Calculated properties

optB88-vdW//rev-vdW-DF2 gives c-[CCH(O)CH2CH2CCHCHCH]* → CHCHCCH(O)CH2CH2CCH* on Rh(100) (remark: the same calculation in rev-vdW-DF2 missed its lab check) a barrier height from the adsorbed reactant to the transition state of 0.81 eV. r2SCAN gives Ti diffusing interstitially in InP (path: the lowest for long-range travel, charge +4) (remark: this method missed its lab check) an activation volume for migration (positive when the barrier increases with pressure) of 3.7 Å³, a ∂Em/∂ε_biax in the (001) plane, tensile strain positive of -14 meV/%, a lower limit over orientations of the slope of hopping barrier versus tensile strain, uniaxial loading along [110] of -15 meV/% and a highest change in migration barrier per unit tensile strain over all orientations, uniaxial stress along [110] of 1 meV/%. r2SCAN predicts that an H atom (of a hydroxyl; nearest O at 0.971 and 2.24 Å; its O has Ga at 2.06 Å (which has 6 O), Zn at 2.07 Å (4 O), Ga at 2.25 Å (5 O)) at interstitial H (charge +1; as a hydroxyl; nearest metals Ga at 2.3 Å, Zn at 2.3 Å, Ga at 2.6 Å, Ga at 2.7 Å and Ga at 2.8 Å) in amorphous Ga-Zn mixed oxide with a molar Ga-to-Zn ratio of 5:1 (remark: such values missed their lab check, which had only other elements; a learned potential made the glass; includes a lasting rearrangement of the glass) has a NQCC C_Q for ²H of 0.285 MHz and an electric field gradient asymmetry parameter of 0.03. r2SCAN+rVV10 predicts that a surface O atom (bonded to 3 Al, and to In of the adsorbate; 0.1 Å below the adsorbate-free surface's top heavy atom; one of 3 alike) beside intact adsorbed InCl3 on bare, unpassivated (0001) surface of the α polymorph of Al2O3 (θ = 0.73 nm⁻²) has a smallest bond length d(O–Al) of 1.78 Å, a distance from O to its farthest bonded Al neighbor of 2.02 Å and an O–In bond length to the adsorbate of 2.18 Å. HSE06 gives Ge dangling-bond defect of the Ge_2O≡Ge type near the interface of HfO2 on Ge(001) (0.4 Å into the Ge from interface 2, the lower (001) face of Ge against HfO2, total charge 0, reaction: Ge• + H2O → Ge-OH + H) (remark: one path at one site in one model; the start was held apart, and is no minimum; the released atom ends up bonded, not free; may include a change elsewhere in the stack; the path dips below its start; not checked against measurements) a reaction energy of 0.47 eV. binary-encounter-Bethe (BEB) theory on G0W0 levels//ωB97X-D3(BJ) gives gaseous MoCl2(OEt) (name: dichloro(ethoxo)molybdenum) (remark: not checked against measurements) an electron-impact ionisation rate coefficient for Maxwellian electrons at kT = 2 eV of 5.3e-16 m³/s, an electron-impact ionisation rate coefficient for Maxwellian electrons at kT = 3 eV of 4.2e-15 m³/s, an electron-impact ionisation rate coefficient for Maxwellian electrons at kT = 5 eV of 2.7e-14 m³/s and an electron-impact ionisation rate coefficient for Maxwellian electrons at kT = 10 eV of 1.4e-13 m³/s. LAK on r2SCAN geometries predicts that an O atom (bonded to 4 In; 2.61 Å from the defect) at an O vacancy holding two H (charge 0; as two H on metals; the missing O was bonded to 4 In; nearest metals In at 2.2 Å, In at 2.2 Å, In at 2.2 Å, In at 2.4 Å and In at 3.7 Å) in amorphous In-Ga mixed oxide with a molar In-to-Ga ratio of 3:1 (remark: such values missed their lab check; a learned potential made the glass) has a NQCC C_Q for ¹⁷O of -3.01 MHz. rev-vdW-DF2 gives a 5-atom Zn cluster on the bare, p(2×2)-reconstructed Si(100) surface with buckled dimers (unreacted with the surface) (remark: the same calculation in r2SCAN+rVV10 missed its lab check) an energy difference between heaped or upright and flat-lying structures (former minus latter) of 0.52 eV. r2SCAN on HSE06 geometries gives the Ti-C pair (Ti_Si–C_i) in 4H-SiC (4H polytype, charge -1, spin 1/2, on the quasi-cubic site of Si, about Cs symmetry, nucleus: Si with 4 C at 1.71 to 1.87 Å, 1.71 Å from the atom with the most spin) a ∫(ρ↑ − ρ↓) dV over the atom's Voronoi cell of 0.006 electrons. DD-RSH-CAM gives vanadium (V, which isn't a vacancy) on Zn's site in ZnTe (F-43m) (remark: this method missed its lab check) a q_max (stable charge states) of 1 e. r2SCAN+rVV10//rev-vdW-DF2 gives AlFI(ads) → AlF(ads) + I(ads) on Al-terminated NiAl(100) (remark: this method puts whole depositions too far uphill) a reaction energy relative to isolated adsorbed species, without coadsorbate interactions of -0.72 eV. harmonic transition-state theory on optB88-vdW//rev-vdW-DF2 predicts that the reaction Ru(dmbd)(CO)3* → Ru(CH3C(CH)C(CH2)CH3)(CO)3* + H* on Ru(0001) precovered with 7.5 NH per nm² (1.59 nm² cell, dmbd: 2,3-dimethylbutadiene) (remark: the same calculation in rev-vdW-DF2 missed its lab check on clean surfaces' barriers; the layer has a lower arrangement that the search missed; may be too fast, as any rise to the separated fragments isn't counted) has a log10 of the reactive sticking coefficient at 300 °C, neglecting site blocking by the layer of 0.0. DD-PBE0 + transition-state theory with r2SCAN prefactors gives O_i defect in amorphous In-Ga-Zn oxide, cation ratio In:Ga:Zn = 2:1:1 (site mean) (remark: a learned potential made the glass; not checked against measurements; it may sooner change its charge at most sites; a lower hop is often missed; leaves out hops that are too fast for the theory, which lowers the mean) a log10(rate/s⁻¹) of the lowest-barrier onward hop of the spare oxide ion, q = -2, T = 400 °C of 5.8. r2SCAN+rVV10//rev-vdW-DF2 predicts that the reaction SiCl2CH3* → SiClCH3* + Cl* on Si-terminated HfSi(210) (axes b < c < a) (remark: not checked against measurements) has a reaction energy relative to isolated adsorbed species, without coadsorbate interactions of -0.25 eV. r2SCAN+rVV10 predicts that antipolar Pbca-HfO2 with 6.25% of the host cations replaced by barium and 3.12% of the oxygen sites left vacant to compensate (epitaxially strained to the (001) plane of the polar phase at +2% biaxial strain, in its own lowest-energy orientation, single Hf30Ba2O62 SQS) (remark: not checked against measurements) has a shortest pseudocubic lattice parameter of 4.937 Å, an intermediate pseudocubic lattice parameter of 5.114 Å and a largest pseudocubic lattice parameter of 5.384 Å. PBEsol predicts that the band of the wag of NH2 bonded to N (one mode per cell) at the reacting site after the step N-MoF5* + N2H4 → N-MoF4(NHNH2)* + HF (earlier: MoF6 binds at N-H and loses F as HF; one surface proton had also moved) on β-Si3N4(0001) with surface densities of 6.0 nm⁻² for NH2 and 6.0 nm⁻² for NH (slab model with a cell area of 1.5 nm²) (remark: not checked against measurements; the product may have lower forms) has a per-cell infrared absorption intensity for light polarized normal to the surface of 91 km/mol. r2SCAN+rVV10 gives an isolated slab of 3 cation layers cut parallel to the (001) plane of β-Ga2O3 (space group C2/m) (indexed with a = 12.2 Å, b = 3.0 Å, c = 5.8 Å, no adsorbates) (remark: not checked against measurements; it may have no barrier to the lower form; only metastable) a surface stress f along the 3.04 Å cell axis (f > 0 for tension) of 0.02 N/m, a surface stress component perpendicular to the 3.04 Å axis (positive in tension) of 1.85 N/m and a magnitude of the surface shear stress along the 3.04 Å cell edge of 0.58 N/m. r2SCAN with HSE06 band edges gives Ta on Mg's site in MgZn3Se4 (P-43m) (an ordered alloy, with the pure elements as reservoirs) (remark: not checked against measurements) a formation energy with the Fermi level at midgap of 3.24 eV and a q minimizing the formation energy E_f(q) at EF = Eg/2 above the VBM of 1 e. r2SCAN+rVV10 gives the etch reaction 1/2 Cu2O(s) + HCl(g) + pyridine(g) → CuCl(py)(g) + 0.5 H2O(g) (py = pyridine) of periodic bulk crystal of Cu2O (Pn-3m) an overall reaction energy per atom removed of -0.33 eV. r2SCAN on PBEsol geometries gives tantalum atoms randomly occupying iridium lattice sites in Ir (Fm-3m) (5.8 for every 100 atomic sites of the perfect crystal) an approximate Ir share of the projected DOS at the Fermi level of 97 % and an approximate Ta share of the projected DOS at the Fermi level of 3 %. harmonic transition-state theory on rev-vdW-DF2 gives the reaction Si2Cl6* → 2 SiCl3* on Si-terminated NiSi2(111) precovered with 15.6 Si per nm² (periodic surface cell of 1.15 square nanometres) (remark: this method missed its lab check on clean surfaces' barriers; a lower path, on which other bonds change too, may exist; only an estimate, as no saddle converged; may be too fast, as any rise to the separated fragments isn't counted; further bonds break past the saddle) a log₁₀ of the forward rate constant kf (s⁻¹) at 200 °C of -7.7, a log₁₀ of the forward rate constant kf (s⁻¹) at 300 °C of -3.7, a log₁₀ of the forward rate constant kf (s⁻¹) at 400 °C of -0.9 and a log10 of the reactive sticking coefficient at 300 °C of -17.2. PBE0-D3(BJ)//ωB97X-D3(BJ) predicts that the vapor-phase ligand metathesis of HfI4 with Zn(C2H5)2 giving Hf(C2H5)I3 and Zn(C2H5)I (remark: not checked against measurements) has a heat of reaction ΔH at 298 K of -10.0 kJ/mol. LAK on r2SCAN geometries gives an In atom (bonded to 6 O; 3.76 Å from the defect) at an O vacancy holding one H (charge +1; as H on metal; the missing O was bonded to 1 In and 3 Zn; nearest metals Zn at 2.1 Å, Zn at 2.2 Å, Zn at 2.4 Å, In at 2.4 Å and Zn at 3.1 Å) in amorphous In-Zn oxide (In:Zn = 1:5) (remark: such values missed their lab check, which had only other elements; a learned potential made the glass) a ¹¹⁵In quadrupolar coupling constant C_Q of -235 MHz. r2SCAN predicts that an Os-on-Zr substitution in m-ZrO2 (in the q = -2 charge state) (remark: such values missed their lab check, which had only other elements) has a defect-induced change in the 3d binding energy of one zirconium atom 3.9 Å from the center of the defect (initial-state model, relative to the perfect crystal) of -0.64 eV.